{"formula": "Ca2Ni3AgSb4", "sg": "P-4m2", "case": "Pt substituting for Ag, 1 in 4", "xc": "r²SCAN", "DOS within ~0.4 eV of E_F [states/eV per atom]": 0.464}
{"formula": "orthorhombic Al4As3GaP2", "sg": "Imm2, no. 44", "case": "neutral missing phosphorus atom (v_{P}) (next to 4 Al), 30-atom cell", "xc": "r²SCAN", "mean outward relaxation of the nearest neighbours around the defect [Å]": -0.191, "maximum host-atom displacement [Å]": 0.262}
{"formula": "tetragonal AgGe2Y2", "sg": "P4/mbm, no. 127", "case": "neutral interstitial nitrogen (N_{i}), 30-atom cell", "xc": "r²SCAN", "maximum host-atom displacement [Å]": 0.294}
{"formula": "YGaGe", "sg": "P3m1", "case": "(11-20) surface, 6.2 Å film", "xc": "LDA", "remark": "doubtful: it includes the strain energy of another functional's geometry", "surface energy γ [J m⁻²]": 1.3}
{"formula": "HfCoNiIn", "sg": "F-43m", "case": "Fe substituting for Ni, 1 in 8", "xc": "PBEsol", "substitutional energy [eV]": 0.4}
{"formula": "tetragonal LaScZn2", "sg": "P4/mmm, no. 123", "case": "calcium substituting for lanthanum (Ca_{La}), 1 in 8", "xc": "PBEsol", "DOS within ~0.4 eV of E_F [states/eV per atom]": 0.894}
{"formula": "tetragonal La5PtZn4 (110) surface", "sg": "P4/mmm, no. 123", "case": "7.8 Å film", "xc": "r2SCAN+SOC", "WF [eV]": 3.0}
{"formula": "hexagonal HgI2Mg", "sg": "P6_3/mmc, no. 194", "case": "neutral missing mercury atom (v_{Hg}), 32-atom cell, from the pure elements", "xc": "LDA", "remark": "doubtful: it includes the strain energy of another functional's geometry", "formation energy E_f [eV]": -0.7}
{"formula": "orthorhombic MnSbTi (010) surface", "sg": "Pnma, no. 62", "case": "3.8 Å film", "xc": "PBEsol", "remark": "doubtful", "WF [eV]": 4.2}
{"formula": "orthorhombic Mo6NbTa5", "sg": "Immm, no. 71", "xc": "r²SCAN", "V/N [Å³/atom]": 17}
{"formula": "monoclinic BCa2N", "sg": "C2/m, no. 12", "xc": "AM05", "DOS within ~0.4 eV of E_F [states/eV per atom]": 0.339}
{"formula": "tetragonal Hf2N5TiZr2", "sg": "I4mm, no. 107", "xc": "r²SCAN", "lattice parameter along the a axis [Å]": 3.184, "lattice parameter c [Å]": 22.57, "ρ [g/cm^3]": 9.538, "mean nearest-neighbour distance [Å]": 2.206, "minimum atomic pair distance r_min [Å]": 2.134}
{"formula": "trigonal HfNbTa (11-20) surface", "sg": "P3m1, no. 156", "case": "9.4 Å film", "xc": "r²SCAN", "WF [eV]": 4.6}
{"formula": "monoclinic Au2Ga4Sr3 (001) surface", "sg": "C2/m, no. 12", "case": "16.9 Å film", "xc": "PBEsol", "WF [eV]": 2.6}
{"formula": "hexagonal In3Sn3Y10", "sg": "P-62m, no. 189", "case": "neutral missing yttrium atom (v_{Y}) (next to 3 In, 3 Sn and 2 Y), 32-atom cell, from the pure elements", "xc": "PBEsol", "formation energy E_f [eV]": 2.8}
{"formula": "cubic NbNi5", "sg": "F-43m, no. 216", "case": "neutral missing niobium atom (v_{Nb}), 24-atom cell", "xc": "PBEsol", "DOS within ~0.4 eV of E_F [states/eV per atom]": 1.389}
{"formula": "Cu2MgSe2", "case": "slab cut parallel to the (11-20) plane, about 8 Å thick (on the ordered crystal's own axes), with S for the outermost Se", "xc": "r²SCAN", "ionisation energy [eV]": 5.0}
{"formula": "Co2NiAg", "sg": "P4/mmm", "case": "Al substituting for Ni, 1 in 8", "xc": "PBEsol", "DOS within ~0.4 eV of E_F [states/eV per atom]": 1.302, "spin polarization near E_F [%]": -73.56, "total spin moment m_s of the cell [Bohr magnetons]": 30.16, "largest single-site spin moment (m_max) [Bohr magnetons]": 1.749}
{"formula": "orthorhombic Al2NiSr", "sg": "Cmcm, no. 63", "case": "thallium substituting for aluminum (Tl_{Al}), 1 in 16", "xc": "PBEsol", "substitutional energy [eV]": 0.6}
{"formula": "tetragonal In3Zr2", "sg": "P4/m, no. 83", "xc": "AM05", "DOS within ~0.4 eV of E_F [states/eV per atom]": 0.510}
{"formula": "Fe4Pt3Pd2", "sg": "C2/m", "case": "(001) surface, 7.7 Å film", "xc": "PBEsol+DMFT", "largest long-lived d-shell local moment in the paramagnetic state [Bohr magnetons]": 2.992, "largest unscreened (instantaneous) d-shell local moment [Bohr magnetons]": 3.103}
{"formula": "hexagonal AuGa3Ge2La3 (10-10) surface", "sg": "P-62m, no. 189", "case": "18.9 Å film", "xc": "vdW-DF2", "remark": "doubtful: it includes the strain energy of another functional's geometry", "surface energy γ [J m⁻²]": 0.6}
{"formula": "monoclinic CrS2Sb3Se6", "sg": "C2/m, no. 12", "xc": "r2SCAN+rVV10", "V/N [Å³/atom]": 25}
{"formula": "rhombohedral HgSe2Sn", "sg": "R3m, no. 160", "case": "atomically thin sheet, 1 layer", "xc": "r2SCAN+D3(BJ)", "remark": "doubtful", "ionisation energy [eV]": 4.9}
{"formula": "orthorhombic AgCu3Te4Ti", "sg": "I222, no. 23", "xc": "r²SCAN", "optical transition energy (median) [eV]": 2.670, "energy of mixing ΔE_mix (reference states: Cu4TiTe4 and Ag4TiTe4, both in space group I-42m) [meV/atom]": 7.066}
{"formula": "orthorhombic PRhTa", "sg": "Pnma, no. 62", "case": "arsenic substituting for phosphorus (As_{P}), 1 in 8", "xc": "r2SCAN+SOC", "DOS within ~0.4 eV of E_F [states/eV per atom]": 0.510}
{"formula": "orthorhombic BiPSr2Zn", "sg": "Cmc2_1, no. 36", "xc": "HSE06", "calculated largest energy gap near the Fermi level [eV]": 0.327, "calculated energy of the lowest unoccupied state relative to the highest occupied state [eV]": 0.327}
{"formula": "WTiO4", "sg": "I41md", "xc": "PBEsol", "DOS within ~0.4 eV of E_F [states/eV per atom]": 0.510, "modulus of rigidity (Hill average) [GPa]": 103.1, "VRH Young's modulus [GPa]": 272.2, "C11 [GPa]": 529.5, "C12 [GPa]": 52.20, "C13 [GPa]": 188.3}
{"formula": "InAl2Sb3", "sg": "Cc", "xc": "MACE-MPA-0 (machine-learned potential)", "ΔE_f [eV per atom]": -0.1}
{"formula": "tetragonal nickel tantalate", "sg": "P4_2/mnm, no. 136", "case": "manganese substituting for tantalum (Mn_{Ta}), 1 in 8", "xc": "HISS", "calculated largest energy gap near the Fermi level [eV]": 2.369, "calculated energy of the lowest unoccupied state relative to the highest occupied state [eV]": 0.205, "largest single-site spin moment (m_max) [Bohr magnetons]": 2.887}
{"formula": "TlPtAsO6", "sg": "P312", "case": "(11-20) surface, 10.2 Å film", "xc": "HSE12s", "calculated band gap E_g [eV]": 1.9}
{"formula": "rhombohedral C3Mo4 (11-20) surface", "sg": "R3m, no. 160", "case": "7.5 Å film", "xc": "r²SCAN", "mean nearest-neighbour distance [Å]": 2.045, "height difference between the highest and lowest nuclei in the film [Å]": 6.293, "minimum atomic pair distance r_min [Å]": 1.961}